Computed values

GGA-PBEsol predicts that ordered MgAl1.5Ga0.5Te4 (space group C2, monoclinic) has a conduction-band effective mass of 0.38 m_e.
rSCAN gives PdTe (palladium monotelluride) (space group F-43m, cubic) a ΔH_f of -0.16 eV per atom. In the lab, PdTe (P63/mmc) shows a formation enthalpy of -39 kJ/mol (298 K).
GLLB-SC predicts that Na2AuGaF6 (space group C2/m, monoclinic) (biaxially strained by +1% in the (100) plane) (remark: doubtful) has a directionally averaged hole effective mass (harmonic mean) of 7.869 m_e.
r²SCAN gives ScMnPd4 (space group F-43m) a ΔH_f of -0.49 eV per atom.